Computed values

Formula  Symmetry  Case  Method  Remark  Result
HfTi5C2N4  No. 25  Mn on the Ti site (site 5 of 5), 1/20 substitution  r2SCAN+rVV10  -  density of states within about 0.4 eV of the Fermi level 0.324 states/eV per atom; spin polarisation near the Fermi level -1.46 %; net spin moment of the cell 4.351 μB; largest spin moment on one atom 3.999 μB
Co3Ni5  No. 10  -  HSE06  -  density of states within about 0.4 eV of the Fermi level 0.314 states/eV per atom; spin polarisation near the Fermi level -32.28 %; largest spin moment on one atom 2.105 μB
Cu3Au-type PdCu3  -  -  r2SCAN+SOC  -  density of states within about 0.4 eV of the Fermi level 0.363 states/eV per atom
Ca2ZrPd9  No. 123  -  WC  -  density of states within about 0.4 eV of the Fermi level 0.654 states/eV per atom
Ba2SrRuSb2O6  No. 164  -  HSE06  -  density of states within about 0.4 eV of the Fermi level 0.220 states/eV per atom
Mo6AgSe8  No. 148  -  GFN1-xTB (tight binding)  -  density of states within about 0.4 eV of the Fermi level 1.089 states/eV per atom
MnFe3Al4  No. 123  Co on the Fe site (site 2 of 2), 1/12 substitution  BEEF-vdW  -  density of states within about 0.4 eV of the Fermi level 0.904 states/eV per atom; spin polarisation near the Fermi level -29.74 %; net spin moment of the cell 16.11 μB; largest spin moment on one atom 2.456 μB
Mo2NiAl5  P4/mmm  -  vdW-DF3-opt2  -  density of states within about 0.4 eV of the Fermi level 0.661 states/eV per atom
Zr2PdAl  No. 123  Ta on the Zr site, 1/16 substitution  GGA-PBEsol  -  density of states within about 0.4 eV of the Fermi level 0.713 states/eV per atom
Zr3Co4Ge4  No. 12  Zn on the Co site, 1/12 substitution  LDA  -  density of states within about 0.4 eV of the Fermi level 0.692 states/eV per atom
Hf2GeAs3  No. 115  neutral Ge-on-As antisite (8-fold site), supercell of 24 atoms  GGA-PBEsol  -  density of states within about 0.4 eV of the Fermi level 0.298 states/eV per atom
Nb4W3  P1  -  HSE12  -  density of states within about 0.4 eV of the Fermi level 0.645 states/eV per atom
Sr2AuAl  No. 160  neutral Al-on-Au antisite, supercell of 52 atoms  HSE06  -  density of states within about 0.4 eV of the Fermi level 0.687 states/eV per atom
Hf3S5Te  No. 156  As on the S site (site 3 of 5), 1/20 substitution  LDA  -  density of states within about 0.4 eV of the Fermi level 0.210 states/eV per atom
HfMoGa6  No. 123  neutral Mo vacancy, supercell of 32 atoms  GGA-PBEsol  doubtful: the average over energy may be far from the value at the Fermi level itself, and can even change the other way  density of states within about 0.4 eV of the Fermi level 0.316 states/eV per atom
TaPdCu4  No. 216  -  HSE06  doubtful: the average over energy may be far from the value at the Fermi level itself, and can even change the other way  density of states within about 0.4 eV of the Fermi level 0.366 states/eV per atom
La2ZnSi  No. 11  neutral Zn-on-La antisite (next to 4 Si and 3 Zn), supercell of 32 atoms  r²SCAN  -  density of states within about 0.4 eV of the Fermi level 0.816 states/eV per atom
hexagonal close-packed Al  -  substitutional Pb, 1/48 substitution  HSE06  -  density of states within about 0.4 eV of the Fermi level 0.399 states/eV per atom
SrAg2GaSn  Imm2  neutral Sr vacancy, 25-atom cell  rev-vdW-DF2  -  density of states within about 0.4 eV of the Fermi level 0.404 states/eV per atom
LuLaO2  R-3m  neutral H interstitial, 28-atom cell  r2SCAN+D3(BJ)-ATM  -  density of states within about 0.4 eV of the Fermi level 0.222 states/eV per atom
VMo  No. 59  -  r2SCAN+D3(BJ)-ATM+SOC  -  density of states within about 0.4 eV of the Fermi level 0.830 states/eV per atom
WIr8  No. 139  Cu on the Ir site (next to 11 Ir and 1 W), 1/24 substitution  GGA-PBEsol  -  density of states within about 0.4 eV of the Fermi level 0.814 states/eV per atom
TaRuCoPt  No. 47  Rh on the Co site, 1/8 substitution  r²SCAN  -  density of states within about 0.4 eV of the Fermi level 0.634 states/eV per atom
La2Ni3AuAs4  P-4m2  neutral As vacancy (site 3 of 3), 40-atom cell  HSE06  -  density of states within about 0.4 eV of the Fermi level 0.328 states/eV per atom
Pd3Te2  Cmcm  Pt substituting for Pd (9-fold site), 5.56% Pt  r2SCAN-L  -  density of states within about 0.4 eV of the Fermi level 0.562 states/eV per atom
Ti4MoRu3  P4/mmm  Nb substituting for Ti (next to 8 Ru), 1 in 16  HSE06  -  density of states within about 0.4 eV of the Fermi level 0.425 states/eV per atom
Y5Al3C4  P4/mbm  Si substituting for C (next to 1 Al), 1 in 16  BLYP  -  density of states within about 0.4 eV of the Fermi level 0.345 states/eV per atom
Ba3ScHf2O9  P-3m1  -  r²SCAN  -  density of states within about 0.4 eV of the Fermi level 0.619 states/eV per atom
KHfCl3  No. 194  -  LDA  doubtful  density of states within about 0.4 eV of the Fermi level 0.339 states/eV per atom
HfZrTi2Te6  Pm  -  TPSS  -  density of states within about 0.4 eV of the Fermi level 0.693 states/eV per atom
La4PtSeS2  No. 10  neutral S vacancy (site 1 of 2), supercell of 32 atoms  r2SCAN+D3(BJ)+SOC  -  density of states within about 0.4 eV of the Fermi level 0.702 states/eV per atom
Hf2AlSi2  No. 71  neutral Al vacancy, supercell of 30 atoms  optB88-vdW  -  density of states within about 0.4 eV of the Fermi level 0.347 states/eV per atom